Calculated properties

(1 0 0)-oriented BaLa₂Cl₈ surface (space group C2/m, no. 12), 12.6-Å-thick slab / PBE+D3(BJ) / ionisation energy 7.24 eV
TaW3 (space group R-3m) / PET-OMAD-S (machine-learned potential) / atomic volume 16.1 Å3/atom
MgZnCdO₃ (space group Cm, no. 8) / r2SCAN meta-GGA / atomic volume 13.2 Å3/atom
A15 Zr3Sn (space group Pm-3n), Ge substituting for Sn, 25% Ge / r2SCAN meta-GGA / a 5.598 Å / ⟨dNN⟩ (dopant site, 12-fold coordination) 3.050 Å / change in average atomic volume -2.032 %
herzenbergite (stannous sulfide), (0 1 0)-oriented surface, 8.1-Å-thick slab / DFT (PBE) / electron affinity (EA) 4.01 eV; vs observed: SnS (Pnma): electron affinity 3.65 eV (single crystal, 300 K, XPS and IPES)
(0 0 1)-oriented rock-salt lanthanum monoselenide surface, 15.3-Å-thick slab / DFT (PBE) / WF 2.52 eV
(112̄0)-oriented MgZnO₂ surface (space group R3̄m, no. 166), 4.6-Å-thick slab / DFT (PBEsol) (remark: doubtful: it includes the strain energy of another functional's geometry) / E_surf 2.33 J/m^2
Al3InN4 (space group P-43m) / DFT (PBEsol) / atomic volume 11.6 Å3/atom
(112̄0)-oriented LiPt surface (space group P6̄m2, no. 187), 5.5-Å-thick slab / DFT (PBE) (remark: doubtful) / WF 4.11 eV
HfNbS₄, neutral S vacancy (next to 2 Hf and 1 Nb) in a sheet, 36-atom simulation cell, biaxially strained in-plane by +1% / DFT (PBEsol) / WF 5.43 eV
Ni₂Zn₂SbAs (space group P4mm, no. 99), Ga substituting for As, 1 of 4 replaced / DFT (PBEsol) / DOS near EF (about ±0.4 eV) 0.374 states/eV per atom
Fe₉CoPt₂ (space group P2/m, no. 10), neutral Pt vacancy, supercell of 24 atoms / r2SCAN meta-GGA / DOS near EF (about ±0.4 eV) 0.504 states/eV per atom / spin polarization near the Fermi level -47.87 % / M_tot per cell 56.55 μ_B / highest spin magnetic moment among all atomic sites 3.129 μ_B